First-principles data

With r²SCAN+rVV10, we obtain for a free-standing (100) slab of nonpolar orthorhombic (Pbcn) HfO2 with 6 cation layers (clean surfaces, biaxial strain ε = -3%, indices of the 4.9 × 5.7 × 5.2 Å bulk cell) (remark: not checked against measurements; the film left that phase as it relaxed, and what it became depends on the search) an ECoN in cation layer 1 from the surface (mean of both sides) of 5.0, an ECoN in cation layer 2 from the surface (mean of both sides) of 6.4 and an ECoN in cation layer 3 from the surface (mean of both sides) of 6.5.
With r²SCAN+rVV10, we obtain for a t-Hf0.5Zr0.5O2 (100) slab in vacuum (P42/nmc, 8 cation layers) (orientation given for a 3.6 Å × 3.6 Å × 5.2 Å cell, alternating hafnium and zirconium planes, biaxial strain ε = +1.5%, bare surfaces) (remark: not checked against measurements; the film left that phase as it relaxed, and what it became depends on the search) an ECoN in cation layer 1 from the surface (mean of both sides) of 5.5, an ECoN in cation layer 2 from the surface (mean of both sides) of 6.4, an ECoN in cation layer 3 from the surface (mean of both sides) of 6.1 and an ECoN in cation layer 4 from the surface (mean of both sides) of 6.2.
Calculations on a substrate-free ZrO2 film with a thickness of 5 cation layers, cut parallel to the (111) plane of the polar Pca21 crystal (polar direction c, strained -3% along both in-plane directions, no surface passivation, sides designated by the polarization of the bulk-truncated slab) with r²SCAN+rVV10 (remark: not checked against measurements; the film left that phase as it relaxed, and what it became depends on the search) yield an effective CN in cation plane 1, counted from the surface toward which the polarization points of 6.5, an effective CN in cation plane 2, counted from the surface toward which the polarization points of 7.2, an effective CN in cation plane 3, counted from the surface toward which the polarization points of 7.0, an effective CN in cation plane 4, counted from the surface toward which the polarization points of 7.2 and an effective CN in cation plane 5, counted from the surface toward which the polarization points of 6.5.